DFT results

Within DFT (r2SCAN), Fe3Co7 (P4/mmm, no. 123) is found to have a net magnetic moment μ of 2.18 Bohr magnetons per atom.

Within DFT (r2SCAN), Co2ZnSi (P4/mmm, no. 123) is found to have a net magnetic moment μ of 0.00 Bohr magnetons per atom.

AgHg2AlS4 (I-42m, no. 121) was studied in DFT (r2SCAN), where its cell volume per atom equals 23.5 A^3/atom.

Within r2SCAN+U, with HSE06's ε∞, spinel nickel germanate is found to have an εs of 8.6.